Compound & Symmetry & System & Theory & Result \\
\hline
SrCa2SSe2 & No. 71 & (001)-plane biaxial strain: -3.6%, cell clamped out of plane & DFT-LDA & E_strain 30.98 meV atom⁻¹; average in-plane stress (σxx + σyy)/2 (tensile > 0) -6.023 GPa \\
β-cristobalite SiO2 & I-42d & +2% uniaxial strain along [100] & DFT (r2SCAN) & E_strain 0.666 meV atom⁻¹; axial stress under uniaxial loading (tensile positive) 1.266 GPa \\
Ag2HgSnS2Se2 & Fmm2 & +1.2% biaxial strain in the (001) plane & DFT (r2SCAN) & E_strain 0.970 meV atom⁻¹; average in-plane stress (σxx + σyy)/2 (tensile > 0) 0.484 GPa \\
SrLaO4 & Cm & +0.75% biaxial strain in the (100) plane & SOGGA & E_strain 0.403 meV atom⁻¹; average in-plane stress (σxx + σyy)/2 (tensile > 0) 0.644 GPa \\
AgF2 (silver difluoride) & No. 14 & (001) in-plane biaxial strain of +1% & PET-OMat-S (machine-learned potential) & E_strain 0.225 meV atom⁻¹; average in-plane stress (σxx + σyy)/2 (tensile > 0) 0.222 GPa \\
In2Si2O7 & C2/m & -2.4% uniaxial strain along [010], other dimensions held & PET-OMAD-S (machine-learned potential) & E_strain 4.674 meV atom⁻¹; axial stress under uniaxial loading (tensile positive) -5.269 GPa \\
tetragonal SrC2 & I4/mmm & -4.5% biaxial strain in the (001) plane, other dimensions held & PBEsol+D3(BJ) & E_strain 35.74 meV atom⁻¹; average in-plane stress (σxx + σyy)/2 (tensile > 0) -7.880 GPa \\
B2NP & No. 122 & under uniaxial strain of -1% in the [100] direction & vdW-DF-cx & E_strain 1.196 meV atom⁻¹; axial stress under uniaxial loading (tensile positive) -4.412 GPa \\
hexagonal La2O3 & P-3m1 & +3.6% shear strain between [1-100] and [0001] & DFT (PBEsol) & E_strain 4.251 meV atom⁻¹; shear stress component 2.386 GPa \\
Cd4HgS3Te2 & No. 160 & [11-20]–[1-100] shear strain: +4.5% & DFT (PBEsol) & E_strain 2.883 meV atom⁻¹; shear stress component 0.776 GPa \\
GaAl2PSb2 & No. 156 & (0001) in-plane biaxial strain of +1.2% & DFT (r2SCAN) & E_strain 2.958 meV atom⁻¹; average in-plane stress (σxx + σyy)/2 (tensile > 0) 1.491 GPa \\
MgCdTe2 & No. 160 & -3% [0001] uniaxial strain, lateral dimensions fixed & DFT (PBEsol) & E_strain 6.012 meV atom⁻¹; axial stress under uniaxial loading (tensile positive) -1.862 GPa \\
ZrO2 & P42/nmc & +1% uniaxial strain along [100] & TM & E_strain 0.735 meV atom⁻¹; axial stress under uniaxial loading (tensile positive) 2.221 GPa \\
hexagonal cadmium(II) telluride & - & under uniaxial strain of -0.5% in the [0001] direction & bond-order (force field) & E_strain 0.135 meV atom⁻¹; axial stress under uniaxial loading (tensile positive) -0.254 GPa \\
FrCsAt2 & No. 123 & (001) in-plane biaxial strain of -1.6% & PET-MAD-S 1.6 (machine-learned potential) & E_strain 1.591 meV atom⁻¹; average in-plane stress (σxx + σyy)/2 (tensile > 0) -0.275 GPa \\
SnPtS3Se & No. 8 & under uniaxial strain of +2% in the [001] direction & rVV10 & E_strain 3.030 meV atom⁻¹; axial stress under uniaxial loading (tensile positive) 2.185 GPa \\
ZrTe2S6 & No. 12 & (001) in-plane biaxial strain of -2% & PET-OMat-S+D3(BJ) (machine-learned potential) & E_strain 3.991 meV atom⁻¹; average in-plane stress (σxx + σyy)/2 (tensile > 0) -1.441 GPa \\
Sc2S3 (scandium sesquisulfide) & No. 12 & under uniaxial strain of -2.25% in the [010] direction & WC & E_strain 4.099 meV atom⁻¹; axial stress under uniaxial loading (tensile positive) -2.687 GPa \\
As4S3O & No. 1 & (001) in-plane biaxial strain of -1.5% & rVV10 & E_strain 2.643 meV atom⁻¹; average in-plane stress (σxx + σyy)/2 (tensile > 0) -1.265 GPa \\
MgSbSe2I & No. 12 & under uniaxial strain of +0.8% in the [100] direction & DFT (r2SCAN) & E_strain 0.219 meV atom⁻¹; axial stress under uniaxial loading (tensile positive) 0.305 GPa \\
hcp titanium & - & +1% [11-20] uniaxial strain, lateral dimensions fixed & MACE-MPA-0 (machine-learned potential) & E_strain 1.025 meV atom⁻¹; axial stress under uniaxial loading (tensile positive) 1.888 GPa \\
Sn2O3 & R-3 & +1.2% biaxial strain in the (0001) plane & rVV10 & E_strain 2.516 meV atom⁻¹; average in-plane stress (σxx + σyy)/2 (tensile > 0) 1.927 GPa \\
MgHgBeS3 & No. 44 & (001) in-plane biaxial strain of -3% & DFT-LDA & E_strain 8.992 meV atom⁻¹; average in-plane stress (σxx + σyy)/2 (tensile > 0) -2.465 GPa \\
Ga7AlN5As3 & No. 156 & (0001) in-plane biaxial strain of -4.5% & SevenNet-0 (machine-learned potential) & E_strain 18.71 meV atom⁻¹; average in-plane stress (σxx + σyy)/2 (tensile > 0) -4.007 GPa \\